Calculated properties

Formula; Space group; System; Method; Largest wavenumber from the one-atom partial Hessian (rest of the lattice frozen) [cm⁻¹]
3C-silicon carbide; #216; boron atom occupying a carbon lattice site adjacent to the carbon vacancy, 3C polytype, charge +1, Cs symmetry, atom: the defect's B, with 4 Si as neighbours; PBEsol at r2SCAN's lattice; 826